GaAlAu10Sr2 in P-4m2, uniaxial [001] strain of -2%; PET-OMat-S (machine-learned potential); mean atomic volume: 20 Å^3/atom
Y5LiIn4 in P4/mmm, at 2 GPa; DFT-LDA; N(E) within ~0.2 eV of EF: 0.706 states/eV per atom